Simulation summary

Q: What does PBE give for a 2D sheet of WTaTe4?
A: The work function φ is 4.78 eV.

Q: What does LDA give for monoclinic ordered HfS1.5Te0.25Se0.25 (space group Pm)?
A: The computed band gap Eg is 0.00 eV.

Q: What does r2SCAN give for orthorhombic PbSi7 (space group Amm2)?
A: The crystallographic density Dx is 3.788 g/cm3, the average nearest-neighbour interatomic distance is 2.387 Å, the a-axis length is 3.957 Å, the cell length b is 7.944 Å, the unit cell dimension c is 11.26 Å and the ⟨dNN⟩ (Pb site, 4-fold coordination) is 2.565 Å.

Q: What does PBEsol give for WAs (space group P63mc)?
A: The cell volume per atom is 16.9 Å3/atom.

Q: What does PBE give for hexagonal TaW2N3 (space group P-6m2)?
A: The DOS within ~0.4 eV of EF is 0.384 states/eV per atom.

Task: estimate the PBEsol result for a sheet of SnPtSe4 (-2% biaxial strain in its plane).
Answer: electron affinity 4.61 eV

Task: estimate the LDA result for a 2D sheet of stannous oxide (remark: doubtful: it relaxed to a cell whose proportions differ from the given one's by over 8%).
Answer: lowest zone-centre optic mode frequency (negative when imaginary) 97.07 cm-1

Task: estimate the LDA result for trigonal Fe3CoPtNi (space group P3m1) (biaxial ε∥ = -2.25%, (0001) plane).
Answer: magnetic moment per atom 1.36 μ_B/atom

Q: What does PET-OMat-S (machine-learned potential) give for rhombohedral HfSiC2 (space group R3m)?
A: The elastic tensor component C44 is 21.94 GPa, the VRH Poisson's ratio is 0.347, the longitudinal wave velocity of the polycrystalline aggregate is 5.687 km/s, the polycrystalline shear wave velocity is 2.755 km/s and the Debye temperature derived from elastic moduli is 388.5 K.

Task: estimate the PBEsol result for Sr2HfSnO6 (space group I4/m) (-3% biaxial strain in the (001) plane).
Answer: a-axis length 5.531 Å, unit cell dimension c 8.396 Å, crystallographic density Dx 7.350 g/cm3, average nearest-neighbour interatomic distance 2.136 Å, shortest Sr–X distance (X in the first shell) 2.555 Å and longest Sr bond length in the first coordination shell 2.765 Å

Q: What does r²SCAN+rVV10 give for tetragonal VOCl3 (space group P42/mnm) (external pressure of 1.5 GPa)?
A: The cell volume per atom is 18.8 Å3/atom.

Task: estimate the LAK result for Ta3WSi2 (space group C2).
Answer: cell volume per atom 16.0 Å3/atom